Calculated properties

Compound  Space group  System  Functional  Work function Φ [eV]
Nd3B2N4 (121) surface  Immm  -  r2SCAN  2.01
ScNi (221) surface  Pm-3m  no spin  PBEsol  3.40
Y7In3N2 (010) surface  Cmmm  -  r2SCAN  3.20
Sr3Pd2Ga9 (130) surface  Immm  -  r2SCAN+rVV10  3.64
cuprostibite (Cu2Sb)  -  (001) face  r2SCAN  4.57
Ta2PtBe2 (301) surface  P4/mbm  -  r2SCAN  4.37
Ba4Pd  P2/m  (100) surface  r2SCAN  2.36
Y2Ta3Ge4  P21/c  (001) surface  r2SCAN  3.42
TiTaC2 (110) surface  P4/mmm  -  r2SCAN  3.77
Y4HfN4 (0001) surface  R-3m  -  r2SCAN  4.08
LiY3Zn2 (10-12) surface  P-3m1  -  r2SCAN  3.10
Ca2Cu2Si (110) surface  C2/c  -  r2SCAN  2.22
A15 Mo3Si  Pm-3n  (110) surface  r2SCAN  4.57
Sc3AlC4 (112) surface  Immm  -  PBEsol  3.52
Hf8C2O (111) surface  C2/m  -  r2SCAN  3.39
Mo2IrB2 (210) surface  Pnnm  -  r2SCAN  4.34
Pd4Cu (105) surface  I4/mmm  -  r2SCAN  5.13
SrPt2As2  P21/c  (10-2) surface  r2SCAN+rVV10  4.55
SrPtSi2 (111) surface  Cmcm  -  r2SCAN+rVV10  3.85
Mg6Ag3Cd (10-2) surface  P2_1/m  -  r2SCAN  4.02
LaGaBi2  P6/mmm  (10-10) surface  r2SCAN+rVV10  3.73
TiCu2P (110) surface  I4_1/amd  -  r2SCAN  4.43
TaV2C (010) surface  Cmcm  -  r2SCAN  4.35
La3Cu4Sb4  Immm  (001) surface  r2SCAN  2.61